orthorhombic AuLaO2 (Immm, No. 71)
functional: r²SCAN
Pugh's ratio B/G: 3.13
P-wave velocity VP: 3.85 km/s
shear sound velocity: 1.82 km/s
average sound speed v_avg: 2.05 km/s
T_Debye: 230 K
κph,min: 0.59 W/m-K

tetragonal LiFrS (P4/nmm, No. 129)
functional: r2SCAN+rVV10
Pugh's ratio B/G: 1.56
P-wave velocity VP: 2.89 km/s
shear sound velocity: 1.70 km/s
average sound speed v_avg: 1.88 km/s
T_Debye: 187 K
κph,min: 0.39 W/m-K

Hf6FeCo (Amm2)
functional: r²SCAN
remark: metallic, and in good metals electrons carry most of the heat
Pugh's ratio B/G: 2.73
P-wave velocity VP: 3.69 km/s
shear sound velocity: 1.83 km/s
average sound speed v_avg: 2.05 km/s
T_Debye: 228 K
κph,min: 0.57 W/m-K

tetragonal SnPd6Sb (P4/mmm, No. 123)
functional: r²SCAN
remark: metallic, and in good metals electrons carry most of the heat
Pugh's ratio B/G: 3.05
P-wave velocity VP: 4.54 km/s
shear sound velocity: 2.17 km/s
average sound speed v_avg: 2.44 km/s
T_Debye: 287 K
κph,min: 0.77 W/m-K

tetragonal Zn4NiTi5 (P4/mmm, No. 123)
functional: r²SCAN
remark: metallic, and in good metals electrons carry most of the heat
Pugh's ratio B/G: 2.09
P-wave velocity VP: 5.64 km/s
shear sound velocity: 3.05 km/s
average sound speed v_avg: 3.40 km/s
T_Debye: 411 K
κph,min: 1.1 W/m-K

tetragonal NbSrO3 (P4/mbm, No. 127)
functional: r²SCAN
remark: metallic, and in good metals electrons carry most of the heat
Pugh's ratio B/G: 2.00
P-wave velocity VP: 7.17 km/s
shear sound velocity: 3.93 km/s
average sound speed v_avg: 4.38 km/s
T_Debye: 553 K
κph,min: 1.5 W/m-K

monoclinic AsP3 (Pm, No. 6)
functional: r2SCAN+rVV10
Pugh's ratio B/G: 1.55
P-wave velocity VP: 4.35 km/s
shear sound velocity: 2.56 km/s
average sound speed v_avg: 2.84 km/s
T_Debye: 306 K
κph,min: 0.69 W/m-K

tetragonal Hf5Se4 (I4/m, No. 87)
functional: r²SCAN
remark: metallic, and in good metals electrons carry most of the heat
Pugh's ratio B/G: 1.86
P-wave velocity VP: 3.93 km/s
shear sound velocity: 2.20 km/s
average sound speed v_avg: 2.45 km/s
T_Debye: 264 K
κph,min: 0.61 W/m-K